DFT results

Q: What does LDA give for Cu3LaS3 (R-3) (remark: doubtful)?
A: The hole eff. mass (directional harmonic avg.) is 0.429 m_e.

Q: What does r2SCAN give for TaPb2ScO6 (Amm2)?
A: The hole eff. mass (directional harmonic avg.) is 0.616 m_e.

Task: estimate the PBE+D3(BJ) result for HgPbSe2 (R3m).
Answer: hole eff. mass (directional harmonic avg.) 0.471 m_e, Hill shear modulus 5.43 GPa, Young's modulus (Voigt–Reuss–Hill average) 15.18 GPa, elastic constant C11 47.92 GPa and elastic constant C12 27.01 GPa

Task: estimate the GLLB-SC result for HfPbLi2Se4 (Pmm2) (at 2 GPa) (remark: doubtful).
Answer: hole eff. mass (directional harmonic avg.) 0.628 m_e